Calculated properties

compound & symmetry & method & atomic volume [Å³ per atom] \\
\hline
KAlSb4 & No. 62 & r2SCAN & 34 \\